Computed values

MgO in Fm-3m, Ga on Mg's site next to Sc on Mg's site, charge -1, spin 1/2, about C2v symmetry, nucleus: Mg with 6 O at 2.09 to 2.16 Å, 2.88 Å from the atom with the most spin, mean of 4 alike; r²SCAN on HSE06 geometries (remark: the isotropic part lacks core polarization); ²⁵Mg Fermi contact term a_iso: -1.55 MHz; anisotropic ²⁵Mg hyperfine coupling constant b (A∥ = a + 2b): -0.49 MHz
sapphire (Al2O3), Mg–N defect pair (Mg_Al–N_O), charge +3, spin 1/2, about C1 symmetry, nucleus: Mg with 5 O at 1.89 to 2.16 Å and 1 N at 2.11 Å, part of the defect, 2.11 Å from the atom with the most spin; HSE06 hybrid DFT (remark: the isotropic part lacks core polarization); ²⁵Mg Fermi contact term a_iso: 0.82 MHz; anisotropic ²⁵Mg hyperfine coupling constant b (A∥ = a + 2b): -0.67 MHz